{"compound": "P2SiZn", "space_group": "No. 160", "system": "O at the P position (O_P) (next to 1 Si and 3 Zn), substituted fraction x = 1/14", "method": "DFT (PBEsol)", "ΔE_sub [eV]": -2.76}
{"compound": "ScGa2AlO6", "space_group": "R3", "system": "Cd substituting for Ga (site 2 of 2), 1 in 8", "method": "r2SCAN meta-GGA", "remark": "doubtful: it includes the strain energy of another functional's geometry", "ΔE_sub [eV]": 4.51}
{"compound": "molybdenum nitride MoN", "space_group": "No. 194", "system": "C at the N position (C_N), substituted fraction x = 1/16", "method": "PW91", "remark": "doubtful: it includes the strain energy of another functional's geometry", "ΔE_sub [eV]": 0.25}
{"compound": "AsCuPY", "space_group": "No. 129", "system": "Zr at the Y position (Zr_Y), substituted fraction x = 1/8", "method": "r2SCAN meta-GGA", "ΔE_sub [eV]": 0.75}
{"compound": "gallium aluminum nitride GaAl2N3", "space_group": "No. 186", "system": "Sn at the Ga position (Sn_Ga), substituted fraction x = 1/8", "method": "RPBE+D3", "remark": "doubtful: it includes the strain energy of another functional's geometry", "ΔE_sub [eV]": 3.22}
{"compound": "CHfNW", "space_group": "No. 156", "system": "F at the C position (F_C), substituted fraction x = 1/9", "method": "DFT (PBE)", "ΔE_sub [eV]": -0.52}
{"compound": "magnesium zinc oxide Mg3ZnO4", "space_group": "No. 221", "system": "N at the O position (N_O) (next to 6 Mg), substituted fraction x = 1/16", "method": "MACE-MPA-0 (machine-learned potential)", "ΔE_sub [eV]": 5.13}
{"compound": "rhombohedral CrLaO3", "system": "Ni at the Cr position (Ni_Cr), substituted fraction x = 1/6", "method": "DFT (PBE)", "ΔE_sub [eV]": 3.19}
{"compound": "magnesium zinc oxide MgZnO2", "space_group": "No. 123", "system": "Sb at the Zn position (Sb_Zn), +3% biaxial strain in the (001) plane, 1/8 doping", "method": "MACE-MPA-0+D3(BJ) (machine-learned potential)", "ΔE_sub [eV]": 3.40}
{"compound": "Ti2Cu", "space_group": "I4/mmm", "system": "Hf substituting for Ti, 1 in 18", "method": "r2SCAN meta-GGA", "ΔE_sub [eV]": 0.08}
{"compound": "C15b Laves phase Cu4MgSn", "system": "Zn at the Cu position (Zn_Cu), substituted fraction x = 1/16", "method": "DFT (PBEsol)", "ΔE_sub [eV]": -0.05}
{"compound": "CuPt-ordered AsGa2Sb", "system": "Ge at the As position (Ge_As), substituted fraction x = 1/7", "method": "PET-OMAD-S (machine-learned potential)", "ΔE_sub [eV]": 0.72}
{"compound": "Ge3Si5", "space_group": "No. 25", "system": "Ga at the Ge position (Ga_Ge) (site 1 of 3), substituted fraction x = 1/12", "method": "DFT (PBEsol)", "remark": "doubtful", "ΔE_sub [eV]": 0.50}
{"compound": "Ti3C2Ge", "space_group": "P63/mmc", "system": "As substituting for Ge, 1 in 8", "method": "DFT (PBEsol)", "ΔE_sub [eV]": -0.15}
{"compound": "Ti2SiGe", "space_group": "P2/m", "system": "Sb substituting for Ge, under +1.5% of biaxial strain in the (001) plane (on the ordered crystal's own axes), 1 in 6", "method": "DFT (PBEsol)", "ΔE_sub [eV]": 0.61}
{"compound": "aluminum hafnium zirconium carbide Al4HfZrC5", "space_group": "No. 160", "system": "Zn at the Al position (Zn_Al) (site 1 of 4), substituted fraction x = 1/12", "method": "rev-vdW-DF2", "remark": "doubtful: it includes the strain energy of another functional's geometry", "ΔE_sub [eV]": 2.84}
{"compound": "indium aluminum oxide InAlO2", "space_group": "No. 194", "system": "Cd at the In position (Cd_In), substituted fraction x = 1/8", "method": "SevenNet-l3i5 (machine-learned potential)", "ΔE_sub [eV]": -0.08}
{"compound": "Al2O5Si", "space_group": "No. 58", "system": "Zn at the Al position (Zn_Al) (6-fold site), substituted fraction x = 1/8", "method": "DFT (PBEsol)", "ΔE_sub [eV]": 5.99}
{"compound": "hafnium titanium vanadium oxide Hf2TiVO8", "space_group": "No. 6", "system": "Cl at the O position (Cl_O) (site 3 of 8), substituted fraction x = 1/16", "method": "DFT (PBE)", "remark": "doubtful: it includes the strain energy of another functional's geometry", "ΔE_sub [eV]": 2.57}
{"compound": "rutile VO2", "space_group": "P42/mnm", "system": "Sb substituting for V, 1 in 8", "method": "DFT (PBEsol)", "remark": "doubtful", "ΔE_sub [eV]": 3.54}
{"compound": "CrGeTe3", "system": "Al at the Ge position (Al_Ge) in a sheet, substituted fraction x = 1/6", "method": "DFT (PBEsol)", "ΔE_sub [eV]": -0.27}
{"compound": "3C-CSi", "space_group": "No. 216", "system": "B at the Si position (B_Si), substituted fraction x = 1/16", "method": "PW91", "remark": "doubtful: it includes the strain energy of another functional's geometry", "ΔE_sub [eV]": 2.18}
{"compound": "B1 MgO", "system": "P at the O position (P_O), substituted fraction x = 1/16", "method": "DFT (PBEsol)", "ΔE_sub [eV]": 9.64}
{"compound": "Bi2O2S", "space_group": "No. 139", "system": "Cl at the O position (Cl_O), substituted fraction x = 1/10", "method": "DFT (PBE)", "remark": "doubtful: it includes the strain energy of another functional's geometry", "ΔE_sub [eV]": 2.70}